DFT results

hexagonal Mg(10-10) on top of trigonal Mg3Nb6O11(0001) was studied in r²SCAN+rVV10 (remark: this method failed a lab check: work of separation), where its interface separation energy equals 1.65 J/m².